hexagonal tantalum disilicide, (0001)-oriented surface, 13.1 Å film by GGA-PBE (remark: doubtful: it includes the strain energy of another functional's geometry) -> surface energy 2.4 J/m2